Simulation summary

With ωB97X-D3(BJ), we obtain for the pre-reaction complex for the gas-phase reaction MoOCl₄ + Si(OH)₂(OSiH₃)₂ → MoO(OSi(OH)(OSiH₃)₂)Cl₃ + HCl (singlet; second reactant: a molecular model of a geminal silanol; surface modeled: silica) a Mo–Cl distance (bond broken in the reaction) of 2.30 Å, a molybdenum-chlorine bond order from Mayer analysis for the bond that the reaction breaks of 1.05, a H–O distance (bond broken in the reaction) of 0.97 Å, a hydrogen-oxygen bond order from Mayer analysis for the bond that the reaction breaks of 0.90, a r(Mo–O) for the bond made in the reaction of 2.40 Å and a Mayer bond order (MBO) of the Mo–O bond created during the reaction of 0.21.

Calculations on the product-side complex on the gas-phase ligand-exchange pathway from MoO₂Cl₂ + Zn(C₂H₅)₂ to MoO₂(C₂H₅)Cl + Zn(C₂H₅)Cl (singlet) with ωB97X-D3(BJ) yield a Mo–Cl distance (bond broken in the reaction) of 2.78 Å, a molybdenum-chlorine bond order from Mayer analysis for the bond that the reaction breaks of 0.40, a Zn–C distance (bond broken in the reaction) of 4.11 Å, a zinc-carbon bond order from Mayer analysis for the bond that the reaction breaks of 0.00, a r(Mo–C) for the bond made in the reaction of 2.10 Å and a Mayer bond order (MBO) of the Mo–C bond created during the reaction of 1.06.

With ωB97X-D3(BJ), we obtain for the pre-reactive complex for gas-phase ligand exchange between MoO₂Cl₂ and BH₃ to form MoH(O)₂Cl and BH₂Cl (singlet) a Mo–Cl distance (bond broken in the reaction) of 2.28 Å, a molybdenum-chlorine bond order from Mayer analysis for the bond that the reaction breaks of 1.07, a B–H distance (bond broken in the reaction) of 1.39 Å, a boron-hydrogen bond order from Mayer analysis for the bond that the reaction breaks of 0.42, a r(Mo–H) for the bond made in the reaction of 1.82 Å and a Mayer bond order (MBO) of the Mo–H bond created during the reaction of 0.52.

With ωB97X-D3(BJ), we obtain for a ligand-transfer intermediate in the gas-phase reaction MoOCl₄ + Al(C₂H₅)₃ → MoO(C₂H₅)Cl₃ + Al(C₂H₅)₂Cl (singlet, with both the old and the new bonds, off the path) a Mo–Cl distance (bond broken in the reaction) of 2.48 Å, a molybdenum-chlorine bond order from Mayer analysis for the bond that the reaction breaks of 0.67, an Al–C distance (bond broken in the reaction) of 2.07 Å, an aluminum-carbon bond order from Mayer analysis for the bond that the reaction breaks of 0.62, a r(Mo–C) for the bond made in the reaction of 2.59 Å and a Mayer bond order (MBO) of the Mo–C bond created during the reaction of 0.45.

With ωB97X-D3(BJ), we obtain for the product-side complex on the gas-phase ligand-exchange pathway from MoO₂Cl₂ + AlH₃ to MoH(O)₂Cl + AlH₂Cl (singlet) a Mo–Cl distance (bond broken in the reaction) of 2.46 Å, a molybdenum-chlorine bond order from Mayer analysis for the bond that the reaction breaks of 0.69, an Al–H distance (bond broken in the reaction) of 3.93 Å, an aluminum-hydrogen bond order from Mayer analysis for the bond that the reaction breaks of 0.00, a r(Mo–H) for the bond made in the reaction of 1.68 Å and a Mayer bond order (MBO) of the Mo–H bond created during the reaction of 0.93.

Calculations on H + MoCl₅ → HCl + MoCl₄ (abstraction, gas phase) with ωB97X-D3(BJ) yield a distance between the Mo and Cl atoms of the reacting bond in the first reactant of 2.28 Å, a Mayer bond order of the reacting Mo-Cl bond in the first reactant of 1.13 and a Hirshfeld charge of Mo in the first reactant of 0.65 e.

With ωB97X-D3(BJ), we obtain for the transition state of the gas-phase reaction MoCl5 + Si(OH)(NH2)3 → Mo(OSi(NH2)3)Cl4 + HCl (doublet path; second reactant: a molecular model of a silanol on nitride; surface modeled: silicon nitride) a r(Mo–Cl) for the bond being broken of 2.64 Å, a Mayer bond order (MBO) of the Mo–Cl bond being broken of 0.57, a r(H–O) for the bond being broken of 1.27 Å, a Mayer bond order (MBO) of the H–O bond being broken of 0.32, a Mo-O distance (forming bond) of 1.92 Å and a Mayer's bond order for the nascent molybdenum-oxygen bond of 0.77.

Calculations on the activated complex through which MoOCl₄ and Zn(C₂H₅)₂ exchange ligands in the gas phase to form MoO(C₂H₅)Cl₃ and Zn(C₂H₅)Cl (singlet path) with ωB97X-V yield a r(Mo–Cl) for the bond being broken of 2.41 Å, a Mayer bond order (MBO) of the Mo–Cl bond being broken of 0.86, a r(Zn–C) for the bond being broken of 2.12 Å, a Mayer bond order (MBO) of the Zn–C bond being broken of 0.50, a Mo-C distance (forming bond) of 2.55 Å and a Mayer's bond order for the nascent molybdenum-carbon bond of 0.52.

With ωB97X-D3(BJ), we obtain for the activated complex through which MoCl₄ and Zn(C₂H₅)₂ exchange ligands in the gas phase to form Mo(C₂H₅)Cl₃ and Zn(C₂H₅)Cl (triplet path) a r(Mo–Cl) for the bond being broken of 2.39 Å, a Mayer bond order (MBO) of the Mo–Cl bond being broken of 0.74, a r(Zn–C) for the bond being broken of 2.21 Å, a Mayer bond order (MBO) of the Zn–C bond being broken of 0.35, a Mo-C distance (forming bond) of 2.28 Å and a Mayer's bond order for the nascent molybdenum-carbon bond of 0.72.

Calculations on the transition state of the gas-phase abstraction MoCl4 + H → MoCl3 + HCl (quartet path) with ωB97X-D3(BJ) yield a r(Mo–Cl) for the bond being broken of 2.32 Å, a Mayer bond order (MBO) of the Mo–Cl bond being broken of 0.80, a H-Cl distance (forming bond) of 1.66 Å and a Mayer's bond order for the nascent hydrogen-chlorine bond of 0.39.

With ωB97X-D3(BJ), we obtain for the gas-phase ligand exchange MoO2Cl2 + Zn(C2H5)2 → MoO2(C2H5)Cl + Zn(C2H5)Cl a distance between the Mo and Cl atoms of the reacting bond in the first reactant of 2.24 Å, a Mayer bond order of the reacting Mo-Cl bond in the first reactant of 1.00, a Hirshfeld charge of Mo in the first reactant of 0.89 e, an internuclear distance of the reacting Zn–C bond in the second reactant of 1.96 Å, a MBO of the reacting Zn–C bond in reactant 2 of 0.97 and a charge on the zinc centre in the second reactant by Hirshfeld partitioning of 0.48 e.

With ωB97X-D3(BJ), we obtain for the gas-phase reaction MoH2Cp2 + SiCl(OSiH3)3 → MoH2CpCl + Si(OSiH3)3(cyclo[CHCHCHCHCH]) (second reactant: a molecular model of a chloride; surface modeled: silica) a length of the new molybdenum–chlorine bond in the first reaction product of 2.25 Å, a MBO of the newly formed Mo–Cl bond in product 1 of 0.99, a partial atomic charge (Hirshfeld) on Mo in product 1 of 0.41 e, a d(Si–C) of the new bond in the second product of 1.87 Å, a MBO of the newly formed Si–C bond in product 2 of 0.98 and a net charge on the second product's reaction-site silicon from Hirshfeld population analysis of 0.56 e.